SnSi$_6$C$_7$ [R3m] by PET-OMat-S (machine-learned potential) => B$_0$ 186 GPa